Calculated properties

* CrNi3Mo4B4 [Aem2]: HISS theoretical band gap 0.0 eV
* intermetallic Yb3Co [Pnma], (100) surface, 10.7 Å film: r²SCAN mean distance to the nearest neighbour 2.742 Å, distance between the film's outermost nuclei 9.896 Å, shortest distance between two atoms 2.599 Å
* ordered Sn1.5Ge2.5C [Imm2], (010) surface, 7.7 Å film: rev-vdW-DF2 density of states within about 0.2 eV of the Fermi level 0.410 states/eV per atom
* Sc7Si2Te2 [Imm2], gallium replacing silicon, 1 in 6: SevenNet-0 (machine-learned potential) substitution energy 0.5 eV
* NaGeBiTe3 [P3m1], (11-20) surface, 8.6 Å film: HSE mean distance to the nearest neighbour 2.856 Å, distance between the film's outermost nuclei 7.017 Å, shortest distance between two atoms 2.713 Å
* platinum nickel germanide (PtNiGe2) [P2_1/m]: r²SCAN density of states within about 0.4 eV of the Fermi level 0.335 states/eV per atom
* Nb3MoRu2 [Cmmm], (100) surface, 8.9 Å film: r2SCAN-L theoretical band gap 0.0 eV
* ordered CdS0.2Se0.2Te0.6 [Cm], neutral sulfur-on-tellurium antisite (site 1 of 3), 30-atom cell: HSE theoretical widest gap near the Fermi level 1.008 eV, theoretical gap between filled and empty levels 1.008 eV
* rubidium lutetium oxide (RbLuO2) [P6_3/mmc], (11-20) surface, 8.5 Å film: BEEF-vdW theoretical smallest direct gap 1.302 eV
* ZnAgAu2Sc2Mg2 [P-4m2], neutral scandium-on-silver antisite, 32-atom cell: GGA-PBEsol density of states within about 0.4 eV of the Fermi level 0.584 states/eV per atom
* calcium tin selenide (CaSn4Se6) [Cmm2]: rMS-RPBEl (remark: doubtful: it includes the strain energy of another functional's geometry) formation energy -0.5 eV/atom
* ordered Al0.5Ga1.5SiO5 [Cm]: GGA-PBEsol volume 10 Å³/atom
* strontium palladium antimonide (SrPd2Sb) [Pnma], (001) surface, 9.5 Å film: GGA-PBEsol surface energy 1.0 J/m2
* intermetallic AgIn4 [I4/m], (110) surface, 19.5 Å film: GGA-PBEsol (remark: doubtful: the cells may differ in a second way, such as a distortion that only some of them made, so their differences needn't come from the stated change) surface energy 0.5 J/m2
* intermetallic HfNbPd [P4/nmm], (100) surface, 5.1 Å film: r²SCAN work function 3.7 eV
* La3Pt2Cu4 [C2/m]: r²SCAN volume 21 Å³/atom
* chalcopyrite CuBSe2, iron replacing boron, 1 in 10: HSE (remark: doubtful) theoretical widest gap near the Fermi level 1.032 eV
* IrRh5Pt2Al8 [Fmmm]: r²SCAN density of states within about 0.4 eV of the Fermi level 0.283 states/eV per atom, energy of mixing from Rh3PtAl4 and Ir3PtAl4 in the Pmmm structure -3.170 meV/atom
* ordered CoNiGe0.5Si1.5 [Pm]: DFT-LDA density of states within about 0.4 eV of the Fermi level 0.363 states/eV per atom
* Cr2B, (010) film, about 7 Å thick: HSE work function 3.8 eV
* MgCu6Al [P-6m2]: OFR2 density of states within about 0.4 eV of the Fermi level 0.298 states/eV per atom
* ordered Zr0.5Ti2.5Fe2Cu [I4/mmm]: r²SCAN theoretical band gap 0.0 eV
* RuAg6Ir2 [Immm]: TM density of states within about 0.4 eV of the Fermi level 0.905 states/eV per atom
* intermetallic Au8Ag3Ga2 [Cmmm], neutral silver vacancy (12-fold site), 26-atom cell, from the pure elements: r²SCAN formation energy 0.5 eV